r2SCAN ΔSCF on r2SCAN+rVV10 geometries gives an O atom (bonded to C; one of 3 alike) of intact adsorbed dicobalt hexacarbonyl tert-butylacetylene on pristine (-111) facet of m-ZrO2 (areal coverage of 0.75 per square nanometer) (remark: its lab check passed, but had no case like this; at best metastable, as a reacted form is lower; less sure, as electrons probably drifted into a level that the hole pulls down) an O 1s BE (vs. E_vac of the adsorbate-free surface, one-point calibration to experiment) of 538.12 eV, an O 1s core-level shift with respect to the substrate line of 2.97 eV and a final-state term of ΔEB(O 1s) relative to the substrate peak of 0.80 eV.
HSE06 ΔSCF on r2SCAN+rVV10 geometries gives a surface O atom (bonded to H and 2 Hf; 0.1 Å below the adsorbate-free surface's top heavy atom) beside reacted hexafluoroacetylacetone (enol) (split into C5HF6O2 (on Hf) and H (on O)) on monoclinic HfO2 with a fluorinated (001) face carrying bridging fluorine at an areal density of 7.6 nm⁻² (areal coverage of 0.95 per square nanometer) (remark: its lab check passed, but had no case like this; one of several forms of this termination; the surface is metastable, as it has a lower form; other products may be lower) an O 1s BE (vs. E_vac of the adsorbate-free surface, one-point calibration to experiment) of 538.42 eV and an O 1s core-level shift with respect to the substrate line of 1.94 eV.
r2SCAN ΔSCF on r2SCAN+rVV10 geometries predicts that a surface O atom (bonded to Ga, and to Hf of the adsorbate; 0.1 Å below the adsorbate-free surface's top heavy atom) beside reacted HfCp(NMe2)3 (turned into C11H25HfN3 (with H2 from the slab, on O)) on OH-terminated β-Ga2O3(010) with 5.8 terminal and 5.8 bridging hydroxyls per nm² (areal coverage of 0.73 per square nanometer) (remark: its lab check passed, but had no case like this; other products may be lower) has an O 1s BE (vs. E_vac of the adsorbate-free surface, one-point calibration to experiment) of 535.07 eV, an O 1s core-level shift with respect to the substrate line of -0.67 eV, an initial-state contribution to the substrate-referenced oxygen 1s binding-energy shift of -0.42 eV and a final-state term of ΔEB(O 1s) relative to the substrate peak of -0.25 eV.
HSE06 ΔSCF on r2SCAN+rVV10 geometries gives a surface O atom (bonded to Ti, and to Al of the adsorbate; 0.1 Å below the adsorbate-free surface's top heavy atom) beside the adsorbed product of the step O-H* + AlMe2(OiPr) → O-AlMe(OiPr)* + CH4 on surface-hydroxylated anatase TiO2(001) (4.7 OH_t/nm²) (areal coverage of 0.78 per square nanometer) (remark: its lab check passed, but had no case like this; the real surface's full reconstruction is left out; the product may have lower forms) an O 1s BE (vs. E_vac of the adsorbate-free surface, one-point calibration to experiment) of 535.54 eV and an O 1s core-level shift with respect to the substrate line of -0.22 eV.
r2SCAN ΔSCF on r2SCAN+rVV10 geometries gives an O atom (in C12H28HfO4; bonded to C and Hf, and to Si of the surface) of reacted Hf(OiPr)4 (split into C9H21HfO3 (on O) and C3H7O (on Si)) on amorphous SiO2 with 4.1 Si-CH3 per nm² (coverage 0.34 per nm²) (remark: its lab check passed, but had no case like this; one small patch, and a learned potential made the glass; other products may be lower) an O 1s BE (vs. E_vac of the adsorbate-free surface, one-point calibration to experiment) of 537.61 eV, an O 1s core-level shift with respect to the substrate line of 0.27 eV, an initial-state contribution to the substrate-referenced oxygen 1s binding-energy shift of 0.59 eV and a final-state term of ΔEB(O 1s) relative to the substrate peak of -0.32 eV.
PBEsol ΔSCF on r2SCAN+rVV10 geometries predicts that an O atom (in CO; bonded to C) of the adsorbed product of the step Ni(CO)4 → Ni(CO)3* + CO* on bare Pt(111) (coverage 0.94 per nm²) (remark: its lab check passed, but had no case like this; the program warned about the relaxation's electronic state; the product may have lower forms) has an O 1s binding energy (referenced to the Fermi level, calibrated to one measured line) of 530.48 eV.
HSE06 ΔSCF on r2SCAN+rVV10 geometries predicts that a surface O atom (bonded to H and 2 Sn; level with the adsorbate-free surface's top heavy atom) beside reacted hexafluoroacetylacetone (enol) (split into C5HF6O2 (on Sn) and H (on O)) on clean rutile SnO2(110) surface (areal coverage of 0.78 per square nanometer) (remark: its lab check passed, but had no case like this; other products may be lower) has an O 1s BE (vs. E_vac of the adsorbate-free surface, one-point calibration to experiment) of 538.68 eV and an O 1s core-level shift with respect to the substrate line of 1.68 eV.
PBEsol ΔSCF on r2SCAN+rVV10 geometries predicts that a surface O atom (bonded to H and 3 Y; 0.5 Å below the adsorbate-free surface's top heavy atom) beside reacted EtSH (split into C2H5S (on Y) and H (on O)) on fluorinated bixbyite-type Y2O3(111) with 3.1 F atoms/nm² in bridge sites (areal coverage of 0.52 per square nanometer) (remark: its lab check passed, but had no case like this; other products may be lower) has an O 1s BE (vs. E_vac of the adsorbate-free surface, one-point calibration to experiment) of 536.77 eV and an O 1s core-level shift with respect to the substrate line of 2.55 eV.
PBEsol ΔSCF on r2SCAN+rVV10 geometries predicts that a surface O atom (bonded to Ga and In, and to Ti of the adsorbate; 0.4 Å below the adsorbate-free surface's top heavy atom) beside the adsorbed product of the step O-Ti(NMe2)3* + H2O → O-Ti(NMe2)2(OH)* + HNMe2 (earlier: Ti(NMe2)4 binds at O-H and loses NMe2 as HNMe2) on a-InGaZnO4 with OH coverage of 6.9 nm⁻² (areal coverage of 0.86 per square nanometer) (remark: its lab check passed, but had no case like this; one small patch, and a learned potential made the glass; the surface is metastable, as it has a lower form; the product may have lower forms) has an O 1s BE (vs. E_vac of the adsorbate-free surface, one-point calibration to experiment) of 534.70 eV and an O 1s core-level shift with respect to the substrate line of 0.05 eV.
r2SCAN ΔSCF on r2SCAN+rVV10 geometries gives a surface O atom (bonded to Al, and to Si of the adsorbate; level with the adsorbate-free surface's top heavy atom) beside the adsorbed product of the step O-H* + Si2Cl6 → O-Si(SiCl3)Cl2* + HCl (SiCl3 = trichlorosilyl) on amorphous Al2O3 with 7.2 OH per nm² (coverage 0.90 per nm²) (remark: its lab check passed, but had no case like this; one small patch, and a learned potential made the glass; the surface is metastable, as it has a lower form; the product may have lower forms) an O 1s BE (vs. E_vac of the adsorbate-free surface, one-point calibration to experiment) of 536.20 eV, an O 1s core-level shift with respect to the substrate line of 0.16 eV, an initial-state contribution to the substrate-referenced oxygen 1s binding-energy shift of 0.02 eV and a final-state term of ΔEB(O 1s) relative to the substrate peak of 0.14 eV.
HSE06 ΔSCF on r2SCAN+rVV10 geometries predicts that a surface O atom (bonded to 2 La, and to Ta of the adsorbate; 0.1 Å below the adsorbate-free surface's top heavy atom) beside the adsorbed product of the step O-H* + Ta(NtBu)(NEt2)3 → O-Ta(NtBu)(NEt2)2* + HNEt2 on hydroxylated hexagonal La2O3(0001), with 10.0 OH per nm² (coverage 0.83 per nm²) (remark: its lab check passed, but had no case like this; one of several forms of this termination; the surface is metastable, as it has a lower form; the product may have lower forms; a little less sure, as it converged slowly) has an O 1s BE (vs. E_vac of the adsorbate-free surface, one-point calibration to experiment) of 532.72 eV.
HSE06 ΔSCF on r2SCAN+rVV10 geometries predicts that a surface O atom (bonded to 2 Zn, and to Sn of the adsorbate; 0.2 Å above the adsorbate-free surface's top heavy atom) beside the adsorbed product of the step O-H* + Sn(OMe)4 → O-Sn(OMe)3* + MeOH on hydroxylated wz-ZnO(0001) (5.6 μ-OH nm⁻²) (areal coverage of 0.92 per square nanometer) (remark: its lab check passed, but had no case like this; the slab has an unscreened polarization field; the slab's own field lowers the top's lines by roughly 0.2 eV against the substrate's; the product may have lower forms) has an O 1s BE (vs. E_vac of the adsorbate-free surface, one-point calibration to experiment) of 532.69 eV and an O 1s core-level shift with respect to the substrate line of -0.43 eV.
r2SCAN ΔSCF on r2SCAN+rVV10 geometries gives an O atom (bonded to O, and to Ti of the surface; one of 2 alike) of intact adsorbed O3 on NH-terminated TiN(111) (1 ML of NH on the sites of the next N layer) (areal coverage of 1.08 per square nanometer) (remark: its lab check passed, but had no case like this; an idealized termination; at best metastable, as a reacted form is lower; a bond of the surface opens) an O 1s binding energy (referenced to the Fermi level, calibrated to one measured line) of 531.24 eV.